Simulation summary

compound & symmetry & system & method & result & experiment \\
\hline
MoAg8 & I4/mmm, tetragonal & - & r2SCAN & volumetric mass density 10.07 g/cm^3; mean nearest-neighbor separation 2.890 Å; lattice parameter a 8.698 Å; unit-cell edge length c 4.180 Å; mean Mo-site bond distance (CN = 12) 2.925 Å & - \\
W2P3 & P63/mmc & - & rVV10 & volumetric mass density 9.085 g/cm^3; mean nearest-neighbor separation 2.487 Å; lattice parameter a 3.199 Å; unit-cell edge length c 19.00 Å; first-shell ⟨d⟩ at the P site 2.487 Å & - \\
V3IrGeSi3 & R3 & - & r2SCAN & volumetric mass density 7.793 g/cm^3; mean nearest-neighbor separation 2.429 Å; lattice parameter a 6.643 Å; unit-cell edge length c 8.396 Å; mean V-site bond distance (CN = 13) 2.710 Å & - \\
Na2HfZr3N6 & Cm, monoclinic & - & r2SCAN & volumetric mass density 6.271 g/cm^3; mean nearest-neighbor separation 2.235 Å; lattice parameter a 17.60 Å; lattice parameter b 3.268 Å; unit-cell edge length c 5.661 Å; interaxial angle β in the conventional cell 108.8 ° & - \\
Cu3Au-type VIr3 & - & - & PBEsol & volumetric mass density 19.05 g/cm^3; mean nearest-neighbor separation 2.684 Å; lattice parameter a 3.796 Å; mean Ir-site bond distance (CN = 12) 2.684 Å & a = 3.812 Å (L1_2) \\
SrCoCu2O4 & P4/mmm, tetragonal & - & PBEsol & volumetric mass density 5.412 g/cm^3; mean nearest-neighbor separation 1.971 Å; lattice parameter a 5.454 Å; unit-cell edge length c 3.482 Å; average distance from Cu to its 4 nearest neighbors 1.930 Å; average distance from Co to its 4 nearest neighbors 1.850 Å & - \\
Mo3Cu & P2/m, monoclinic & - & r2SCAN & volumetric mass density 9.857 g/cm^3; mean nearest-neighbor separation 2.615 Å; lattice parameter a 2.615 Å; lattice parameter b 4.416 Å; unit-cell edge length c 5.197 Å; interaxial angle β in the conventional cell 99.58 ° & - \\
HgMgC4N4S4 & I-4, tetragonal & - & r2SCAN & volumetric mass density 2.663 g/cm^3; mean nearest-neighbor separation 1.465 Å; lattice parameter a 11.35 Å; mean Mg-site bond distance (CN = 4) 2.029 Å & - \\
BaSr2O3 & P-3m1, trigonal & - & r2SCAN & volumetric mass density 5.383 g/cm^3; mean nearest-neighbor separation 2.629 Å; lattice parameter a 3.735 Å; unit-cell edge length c 9.205 Å; mean O-site bond distance (CN = 6) 2.648 Å & - \\
MgP & P-6m2, hexagonal & - & PBEsol & volumetric mass density 2.501 g/cm^3; mean nearest-neighbor separation 2.633 Å; lattice parameter a 4.002 Å; unit-cell edge length c 5.293 Å; mean Mg-site bond distance (CN = 6) 2.663 Å & - \\
SrLa2F8 & C2/m, monoclinic & - & r2SCAN & volumetric mass density 5.156 g/cm^3; mean nearest-neighbor separation 2.419 Å; lattice parameter a 7.250 Å; lattice parameter b 10.80 Å; unit-cell edge length c 4.390 Å; interaxial angle β in the conventional cell 104.1 ° & - \\
BaPdLiIn & R3m, rhombohedral & - & r2SCAN & volumetric mass density 5.486 g/cm^3; mean nearest-neighbor separation 2.859 Å; lattice parameter a 4.661 Å; unit-cell edge length c 17.64 Å; mean Li-site bond distance (CN = 6) 2.744 Å & - \\
GeCd2Zn3O6 & R3, rhombohedral & - & r2SCAN & volumetric mass density 6.032 g/cm^3; mean nearest-neighbor separation 1.967 Å; lattice parameter a 5.693 Å; unit-cell edge length c 17.35 Å; mean Ge-site bond distance (CN = 4) 2.175 Å & - \\
Al7GaP3As4Sb & Pm, monoclinic & - & HSE06 & volumetric mass density 3.533 g/cm^3; mean nearest-neighbor separation 2.416 Å; lattice parameter a 6.938 Å; lattice parameter b 4.002 Å; unit-cell edge length c 13.29 Å; interaxial angle β in the conventional cell 100.0 ° & - \\
ZnAl2O4 spinel & Fd-3m, cubic & -1% (001) biaxial strain & r2SCAN & volumetric mass density 4.659 g/cm^3; mean nearest-neighbor separation 1.906 Å; smallest first-neighbour distance of aluminum 1.900 Å; longest center-to-vertex distance in the Al coordination polyhedron 1.919 Å; strain component in the direction normal to (001) 1.083 % & unstrained ZnAl2O4 (gahnite, Fd-3m): density 4.6083 g/cm³ (X-ray density) \\
Ti2Ni2InBi & I-42d & - & HSE06 & volumetric mass density 8.455 g/cm^3; mean nearest-neighbor separation 2.550 Å; lattice parameter a 5.946 Å; unit-cell edge length c 11.93 Å; average distance from Bi to its 4 nearest neighbors 2.577 Å & - \\
Rb2AgZrOF5 & I4mm, tetragonal & - & r2SCAN & volumetric mass density 4.438 g/cm^3; mean nearest-neighbor separation 2.241 Å; lattice parameter a 6.508 Å; unit-cell edge length c 8.499 Å; mean Ag-site bond distance (CN = 6) 2.447 Å & - \\
VNi5 & P-62m & - & r2SCAN & volumetric mass density 8.909 g/cm^3; mean nearest-neighbor separation 2.457 Å; lattice parameter a 4.304 Å; unit-cell edge length c 4.001 Å; mean V-site bond distance (CN = 12) 2.482 Å & - \\
Ti3InO & Cmmm, orthorhombic & - & r2SCAN & volumetric mass density 5.998 g/cm^3; mean nearest-neighbor separation 2.233 Å; lattice parameter a 8.516 Å; lattice parameter b 11.40 Å; unit-cell edge length c 3.129 Å; mean O-site bond distance (CN = 6) 2.081 Å & - \\
Ga4AlP3NSb & Cm, monoclinic & - & r2SCAN & volumetric mass density 4.541 g/cm^3; mean nearest-neighbor separation 2.221 Å; lattice parameter a 19.86 Å; lattice parameter b 3.814 Å; unit-cell edge length c 5.357 Å; interaxial angle β in the conventional cell 105.5 ° & - \\
InGa5NP4As & R3, rhombohedral & - & r2SCAN & volumetric mass density 4.748 g/cm^3; mean nearest-neighbor separation 2.213 Å; lattice parameter a 6.581 Å; unit-cell edge length c 18.92 Å; mean nearest-neighbour distance of In 2.240 Å; mean nearest-neighbour distance of Ga 2.130 Å & - \\
cubic ZrO2 & Fm-3m & - & r2SCAN & volumetric mass density 6.209 g/cm^3; mean nearest-neighbor separation 2.204 Å; lattice parameter a 5.089 Å; mean Zr-site bond distance (CN = 8) 2.204 Å & density 5.9 g/cm³ (cubic, stabilised with CaO), a = 5.08 Å (fluorite) \\
Nb4N4SO3 & P1 & - & r2SCAN & volumetric mass density 5.994 g/cm^3; mean nearest-neighbor separation 2.020 Å; lattice parameter a 5.170 Å; lattice parameter b 5.203 Å; unit-cell edge length c 5.325 Å; average distance from O to its 3 nearest neighbors 2.140 Å & - \\
Mg3ZnTe4 & P-43m, cubic & - & r2SCAN & volumetric mass density 4.156 g/cm^3; mean nearest-neighbor separation 2.720 Å; lattice parameter a 6.376 Å; average distance from Zn to its 4 nearest neighbors 2.677 Å; average distance from Mg to its 4 nearest neighbors 2.790 Å & - \\